DFT results

Crystal, Space group, System, Method, Remark, Result
α-cristobalite SiO2(101) with 4.9 single silanols per nm², -, "Hf atom (in HfI3; bonded to 3 I, and to 2 O of the surface) of the adsorbed product of the step O-H* + HfI4 → O-HfI3* + HI, coverage 0.61 per nm²", HSE06 ΔSCF on r2SCAN+rVV10 geometries, not checked against measurements; the product may have lower forms; less sure for a transition metal in a compound, ΔBE(Hf 4f7/2) vs. gas-phase HfI₄ (reference Hf bonded to 4 I) -0.44 eV
Si–N bond-breaking reaction between H₃PO₄ and SiF₃-NH₂ (silicon nitride in the cluster approximation) under aqueous conditions, -, "3 further explicit waters, etchant at 1 mol/L, an alternative to the lowest path found, associative path", r2SCAN-D4/SMD//B3LYP-D4, "this method missed its lab check; rough, as a constrained structure stands in for a saddle; ωB97M-V's Si-N barriers are far below those from measured etch rates", "overall free-energy barrier ΔG‡ (25 °C, largest climb from the reactants or any earlier minimum) 77.3 kJ mol⁻¹"
the gas-phase ligand exchange SiF4 + Al(C2H5)3 → SiF3CH2CH3 + Al(C2H5)2F, -, -, ωB97M-V//ωB97X-D3(BJ), not checked against measurements, ΔH_rxn at 298 K -76.9 kJ mol⁻¹; reaction free energy ΔG at 100 °C and 1 bar -87.3 kJ mol⁻¹; reaction free energy ΔG at 200 °C and 1 bar -90.3 kJ mol⁻¹; reaction free energy ΔG at 300 °C and 1 bar -93.3 kJ mol⁻¹; reaction free energy ΔG at 400 °C and 1 bar -96.3 kJ mol⁻¹
gas-phase ion-pair formation e⁻ + MoO2Cl2(SMe2) → MoO2Cl(SMe2)⁺ + Cl⁻ + e⁻, -, -, PBE0-D3(BJ)//ωB97X-D3(BJ), not checked against measurements, thermochemical reaction threshold ΔE(0 K) 7.05 eV
"slab model of the orthorhombic Pca21 Hf₀.₅Zr₀.₅O₂ (010) surface (free-standing, 6 cation layers)", -, "polar axis c, Hf and Zr in alternate planes, with 1 HF taken up on each face per 27 Å² cell", one-shot HSE06 on r2SCAN+rVV10 orbitals and geometries, not checked against measurements, "surface energy γ (mean of both faces, relative to the crystal and free HF at 0 K) 0.48 J/m²; formation energy relative to monoclinic P21/c bulk and gas-phase HF at 0 K 198.1 meV per cation; E_rel of the parent crystal (reference: bulk monoclinic P21/c) 66.1 meV per cation; integral adsorption energy per HF, starting from the uncovered film (negative for exothermic uptake) -2.247 eV"
aqueous Ta–N bond scission via acid hydrolysis with H₃O⁺ in a TaO(OH)₂-NHTaO(OH)₂ cluster representing the oxidized surface of tantalum nitride, -, "3 further explicit waters, etchant at 1 mol/L, hydrolysis", r2SCAN-D4/SMD//B3LYP-D4, "this method missed its lab check; the metal has fewer neighbors than in many solids, so may react far more easily than its film; the metal may hold too few waters; ωB97M-V's barriers on metals are below measured ones; forms with a further bridge, which can be much lower, were left out", "overall free-energy barrier ΔG‡ (25 °C, largest climb from the reactants or any earlier minimum) 40.0 kJ mol⁻¹; common logarithm of the transition-state theory (TST) rate per bond per second in 1 molar etchant at 25 °C 5.8"
aluminum nitride, -, "tin at the aluminum position, charge +1, atom: N with 3 Al at 1.90 to 1.91 Å and 1 Sn at 2.03 Å, 2.0 Å from the defect", PBEsol ΔSCF on r2SCAN geometries, such values missed their lab check, binding-energy shift of the N 1s photoemission peak from its position in the defect-free material 0.96 eV
O diffusion along the coincidence interface of Cu(111) with N-terminated TiN(111), -, "matched at 4:3 surface cells, rotated by 30°, TiN strained by -2.4% and -2.4%", PBEsol, the same calculation in r2SCAN missed its lab check; an idealized interface, energy difference between substitutional O and the most stable state of O there 0.00 eV; ΔE(O_i) relative to the most stable O state there 0.30 eV
direct conversion of solid Al₂I₆ into Al₂I₆ vapor, -, "molecular crystal, space group P21/c, 2 formula units per primitive cell", rev-vdW-DF2, this method missed its lab check on differences between like compounds; this functional's sublimation energies depend on the pseudopotentials, electronic sublimation energy (no vibrational corrections) 126.4 kJ mol⁻¹; sublimation enthalpy ΔH_sub at 298 K 121.5 kJ mol⁻¹; negative of the intermolecular contribution to the lattice energy (−U_inter) 127.4 kJ mol⁻¹; molecular relaxation energy (gas-phase minimum minus isolated molecule at its crystal geometry) -1.0 kJ mol⁻¹
"slab model of the orthorhombic Pca21 HfO₂ (101) surface (free-standing, 4 cation layers)", -, "polar axis c, 1×2 cell, with 1 × (O²⁻ added on the positive face and O²⁻ taken off on the negative face) per 73 Å² cell", LDA on r2SCAN+rVV10 geometries, not checked against measurements, E_rel of the parent crystal (reference: bulk monoclinic P21/c) 48.6 meV per cation
Ge–H bond-breaking reaction between HF and the GeH₂(GeH₃)–H cluster model of Ge in water, -, "3 further explicit waters, etchant at 1 mol/L, direct path with no adduct", PBE0-D3(BJ)/SMD//B3LYP-D4, this method missed its lab check; the change with temperature is unreliable; ωB97M-V's barriers for Ge and SiGe are far above those from measured etch rates, common logarithm of the transition-state theory (TST) rate per bond per second in 1 molar etchant at 80 °C -9.3
gaseous GaH3(OH2)⁺, -, "doublet, cation of: aquatrihydridogallium", ωB97X-D3(BJ), -, ZPE correction 1.152 eV; lowest harmonic vibrational frequency 210 cm-1; highest vibrational frequency in the harmonic approximation 3858 cm-1
4H-silicon carbide, "P6₃mc, No. 186", "complex of oxygen at the carbon position and antisite carbon on the silicon sublattice, 4H polytype, charge +2, on the Si site with 4 C at 1.88 to 1.89 Å and the C site with 4 Si at 1.88 to 1.90 Å, atom: Si with 1 O at 1.84 Å and 3 C at 1.84 to 1.86 Å, 1.8 Å from the defect", r2SCAN ΔSCF, such values missed their lab check; the frozen core may make Si's shifts 10 to 20% too large, Si 2p binding energy shift with respect to the corresponding site in the pristine bulk 1.70 eV; Si 2p core-level binding energy shift relative to the average over Si sites in the perfect crystal 1.68 eV; Si 2p initial-state CLS vs. the equivalent site in defect-free bulk 1.58 eV; screening contribution to the Si 2p binding-energy shift with respect to the corresponding site in the pristine crystal 0.12 eV
polar orthorhombic ZrO₂ (space group Pca2_1) with 6.25% of the cations replaced by Y and 6.25% by Ta, -, "stress-free, one quasi-random Zr28Y2Ta2O64 cell, uniform polarization reversal with the polar and spacer layers swapping roles", r2SCAN+rVV10, -, mean anion–cation relative displacement 0.572 angstrom; effective charge of an anion over its travel -1.97 e
Mo(100) slab with a single Si-for-Mo substitution at 4.6 Å depth, -, -, rev-vdW-DF2, this method missed its lab check on pure metals, Si_Mo defect formation energy with chemical potentials from solid Si and solid Mo -0.06 eV
"BuPO3H2 adsorbed on Si(100)-(2×1), with one Cl on each dimer atom", -, "coverage 0.42 per nm², reacted: 1 of its O on 1 Si, Cl came loose from the slab, and in the surface 1 Si-Cl bond opened", r2SCAN+rVV10, not checked against measurements; other products may be lower, adsorption energy of the reacted state relative to the gas-phase molecule (negative if exothermic) -0.91 eV
amorphous oxide with a metal composition of In:Ga:Zn = 2:3:1, -, "O atom (bonded to 1 In and 1 Ga at 1.79 to 2.06 Å), defect-free, quenched sample 2", r2SCAN with semicore states, "such values missed their lab check; a learned potential made the glass; the sign means little, as η is near 1", ¹⁷O quadrupolar coupling constant C_Q -5.71 MHz
Pt6 cluster adsorbed on clean TaC(100), -, unreacted with the surface, r2SCAN+rVV10, this method missed its lab check, energy of the heaped or upright form less the flat-lying form -0.22 eV
amorphous oxide with a metal composition of In:Ga:Zn = 1:3:6, -, "Zn atom (bonded to 4 O; 3.03 Å from the defect) at an O vacancy (charge +2; the missing O was bonded to 2 Ga and 1 Zn; nearest metals Ga at 1.8 Å, Zn at 2.0 Å, Ga at 2.7 Å, Zn at 3.0 Å and Zn at 3.5 Å)", LAK on r2SCAN geometries, "such values missed their lab check; a learned potential made the glass; includes a lasting rearrangement of the glass; the sign means little, as η is near 1", electric quadrupole interaction constant C_Q(⁶⁷Zn) -20.1 MHz
the gas-phase dissociation SiCl2(OtBu) → SiCl2 + OtBu, -, -, r2SCAN-D4//ωB97X-D3(BJ), not checked against measurements, "bond strength (BDE, 0 K) 3.22 eV"
amorphous InGaZnO₄ cooled from the melt at 3 K/ps, -, "In atom (neighbours O at 2.05, 2.13, 2.14, 2.17 and 2.41 Å; nearest metal Ga at 3.05 Å; 3.35 Å from the defect) at interstitial H (charge 0; as H on metal; nearest metals Zn at 1.8 Å, Ga at 2.7 Å, Zn at 2.8 Å, Ga at 3.1 Å and Ga at 3.2 Å)", HSE06 on r2SCAN geometries, a learned potential made the glass; this form is never the stable one in HSE06, local s spin magnetization inside the PAW sphere -0.001 electrons; p-orbital spin population in the atom's PAW sphere -0.001 electrons; d-orbital spin population in the atom's PAW sphere 0.000 electrons
Si–Sn oxidation by HO₂⁻(aq) in SiGeSn modeled as the SiF₃-SnH₃ cluster, -, "3 further explicit waters, etchant at 1 mol/L, a second alternative to the lowest path found, multistep oxidation", LC-ωPBE-D3(BJ)/SMD//B3LYP-D4, "this method missed its lab check; rough, as a constrained structure stands in for a saddle", "overall free-energy barrier ΔG‡ (25 °C, largest climb from the reactants or any earlier minimum) 62.6 kJ mol⁻¹"
gaseous norbornadiene⁺, -, "doublet, cation of: bicyclo[2.2.1]hepta-2,5-diene", ωB97X-D3(BJ), -, minimum Hirshfeld charge on a single CH group 0.08 e; most positive CH group charge (Hirshfeld) 0.18 e; q_Hirshfeld(CH₂ group) 0.12 e; minimum Hirshfeld spin population on a single CH group 0.02; maximum Hirshfeld spin population on a single CH group 0.24; Hirshfeld ρ_s(CH₂ group) 0.01
NbPS, "Immm, No. 71", "r2SCAN structure, axes a < b < c", PBEsol + Boltzmann transport with a constant mean free path, the same calculation in r2SCAN missed its lab check; so anisotropic that a polycrystal's value can lie far from the mean, "ordinary low-field Hall coefficient R_H for B ∥ a at 295 K (negative for electrons) -1.86 ×10⁻¹⁰ m³/C; ordinary Hall coefficient R_0 at 295 K in a weak field parallel to b (negative for electron-like carriers) -16.3 ×10⁻¹⁰ m³/C; low-field ordinary R_H (295 K, H ∥ c) -2.31 ×10⁻¹⁰ m³/C; directional mean of the ordinary Hall coefficient for ω_cτ ≪ 1 at 295 K (R_H < 0 for electrons) -6.81 ×10⁻¹⁰ m³/C"
"surface reaction CH₃NH₂_ads → CH₃_ads + NH₂_ads on NbSi₂(101̄2), Si termination", -, -, harmonic transition-state theory on rev-vdW-DF2, this method missed its lab check on barriers, log10 of the backward rate constant in site⁻¹ s⁻¹ at 300 °C and unit coverages -11.4; log10 of the reactive sticking coefficient at 300 °C -7.5
amorphous In-Zn oxide (In:Zn = 5:1), -, "O atom (bonded to 3 In and 1 Zn; 2.63 Å from the defect) at an O vacancy holding two H (charge +2; as one H on metal and a hydroxyl; the missing O was bonded to 4 In and 1 Zn; nearest metals Zn at 2.0 Å, In at 2.3 Å, In at 2.6 Å, In at 2.7 Å and In at 2.8 Å)", LAK on r2SCAN geometries, such values missed their lab check; a learned potential made the glass, ¹⁷O quadrupolar coupling constant C_Q -1.76 MHz
the Σ53 (950)[001] symmetric tilt grain boundary in bcc Ta, -, -, PBEsol, the same calculation in r2SCAN missed its lab check; may depend on the cell's size, grain boundary energy 1.545 J/m²
gas-phase reaction NbPhCl4 → NbCl4 + Ph, -, -, r2SCAN-D4//PBE0-D3(BJ), not checked against measurements, bond dissociation enthalpy at 298 K 201.5 kJ mol⁻¹
CH₂C(O)CHC(CH)O + O → CH₂C(O)CHC(C)O + OH reaction with all species adsorbed on Rh(211), -, -, rev-vdW-DF2, not checked against measurements, "reaction energy relative to isolated adsorbed species, without coadsorbate interactions -0.36 eV"
gaseous SnCl4(thf), -, name: tetrachloro(tetrahydrofuran)tin, binary-encounter-Bethe (BEB) theory on Hartree-Fock orbitals with an ωB97M-V threshold, not checked against measurements, "σ_ion (total, electron impact, 100 eV) 25.1 Å²; σ_ion (total, electron impact, 200 eV) 19.8 Å²; σ_ion (total, electron impact, 500 eV) 11.5 Å²; σ_ion (total, electron impact, 1000 eV) 6.97 Å²"
titanium disilicide, "Cmcm, No. 63", "boron at the silicon position, the 4c Si site whose nearest neighbor is Si at 2.51 Å", RPBE + defect scattering theory, not checked against measurements; may not be converged with the cell's size, Tr(Δρ_0)/(3c) (c → 0) 2.66 μΩ cm per at.%
short-circuited TiC(111)/Al₀.₆₇Sc₀.₃₃N(0001)/TiC(111) capacitor with a wurtzite film and Ti-terminated electrodes, -, "8 cation planes thick, ordered alloy with zigzag chains of the rarer cation, rock-salt TiC strained to fit the film, abrupt single-domain model, at the interface that the polarization points toward", r2SCAN+rVV10, not checked against measurements; the electrode is strained by up to 7.1%, areal density of N(film)–Ti(electrode) contacts 10.9 per nm²; shortest N(film)–Ti(electrode) distance 2.56 angstrom; average length of interfacial contacts between N atoms of the film and Ti atoms of the electrode 2.59 angstrom; areal density of Al(film)–Ti(electrode) contacts 21.7 per nm²; shortest Al(film)–Ti(electrode) distance 2.77 angstrom; average length of interfacial contacts between Al atoms of the film and Ti atoms of the electrode 2.78 angstrom